Within r2SCAN, Al on Zr's site next to Ga on Zr's site in monoclinic ZrO2 (P21/c) (charge -2) (remark: such values missed their lab check) is found to have an initial-state O 1s core-level binding energy shift relative to the pristine crystal for an atom 4.4 Å from the defect center of -0.77 eV.